First-principles data

a short-circuited W(110)/Hf₀.₅Zr₀.₅O₂(001)/W(110) capacitor with a polar Pca2_1 film (thickness 8 cation planes, ordered alloy, bcc W electrodes strained onto the film, abrupt single-domain, P with respect to cubic fluorite, top interface with its first electrode layer replaced by Pt, P directed toward the top) was studied in r2SCAN+rVV10 (remark: not checked against measurements; an electrode reconstructed), where its shift of the top interface's electron barrier from the unmodified interface's equals 1.11 eV.

Within LDA on r2SCAN+rVV10 geometries, a shorted capacitor of wurtzite Al0.67Sc0.33N (0001) between Pt(111) electrodes (8 cation planes thick, ordered alloy with zigzag chains of the rarer cation, fcc Pt strained to fit the film, abrupt single-domain model, with Ru in place of the metal of the electrode's first plane at its top interface, polarized away from the top interface) (remark: not checked against measurements; an electrode reconstructed) is found to have a shift of the top interface's electron barrier from the unmodified interface's of -0.23 eV.

a short-circuited Ru(0001)/Hf₀.₅Zr₀.₅O₂(111)/Ru(0001) capacitor with a polar Pca2_1 film (N = 6 cation planes, ordered solid solution, hcp Ru coherently strained to the film, abrupt single-domain slab, P measured from cubic Fm-3m fluorite, one monolayer of Pt in place of the top electrode's first plane, polarized away from the top interface) was studied in r2SCAN+rVV10 (remark: not checked against measurements), where its shift of the top interface's electron barrier from the unmodified interface's equals 0.52 eV.